First-principles data

Compound  System  Theory  Remark  Result
RhCl(PF3)2_ads + BH2_ads → Rh(PF3)2_ads + BH2Cl_ads over Rh(111)  -  harmonic transition-state theory on RPBE//rev-vdW-DF2  further bonds break past the saddle  log₁₀(k_1/s⁻¹), forward step, per site with θ = 1 for each adsorbed reactant, T = 200 °C 8.8; log₁₀(k_1/s⁻¹), forward step, per site with θ = 1 for each adsorbed reactant, T = 300 °C 9.5; log₁₀(k_1/s⁻¹), forward step, per site with θ = 1 for each adsorbed reactant, T = 400 °C 10.0; log10 of the reverse rate constant in s⁻¹ at 300 °C, per site at unit coverages 9.0
a-Si3N4 slab terminated by NH2 (4.3 nm⁻²) and NH (4.3 nm⁻²)  reaction C2F3O2* + H2O → CF3COOH + OH* at a full inhibitor layer of CF3COOH (bound by CF3COOH + NH2* → C2O2F3* + NH3; 3.4 per nm²), lateral cell area 1.16 nm², under 10 Pa of gas  transition-state theory on rev-vdW-DF2//r²SCAN+rVV10  r2SCAN+rVV10 missed its lab check on layers' densities and losses; its edge-sharing tetrahedra may be unusually reactive; one patch of a glass that a learned potential made; the slab has a lower form  −k_B d ln k_des/d(1/T) of the gaseous product at 250 °C 0.61 eV; log10 of the rate coefficient for desorption of the gaseous product in s⁻¹ at 250 °C 11.0